InGa2AlSe6 (C2/c), (001) surface, 9.8 Å film
functional: HSE06
EA: 4.51 eV

CaPbO3 (Pnma), (001) surface, 5.7 Å film
functional: r2SCAN
EA: 4.16 eV

MgSe2 (C2/m), (010) surface, 8.9 Å film
functional: r2SCAN
EA: 4.69 eV

SiSn (Pmna), (100) face, film thickness: 8.3 Å, termination: H
functional: HSEsol+SOC
remark: doubtful: this k-mesh is coarse for a metal
EA: 3.59 eV

In4Se3S (P2/m), nanosheet, 2-layer
functional: rVV10
EA: 4.97 eV

MoSeTe, nanosheet
functional: r2SCAN
EA: 3.89 eV

SnGe4Si (I-4m2), (100) face, film thickness: 4.1 Å, termination: H
functional: HSE06
EA: 2.86 eV

Ba2HfSe4 (I4/mmm), (100) surface, 5.1 Å film
functional: HISS
EA: 2.71 eV

LiI (Fm-3m), (110) surface, 4.2 Å film
functional: r2SCAN+rVV10
EA: 1.84 eV
lab value: LiI (Fm-3m): electron affinity = 1.4 eV

Mg2Si3O8 (C2/m), (110) face, 14.2 Å thick film
functional: HISS
EA: 2.00 eV

Cd3Zn2Te5 (I-4m2), (100) face, 4.5 Å thick film
functional: r2SCAN
EA: 3.13 eV

BaBiS2F (P4/nmm), (100) face, 6.3 Å thick film
functional: LDA
EA: 4.30 eV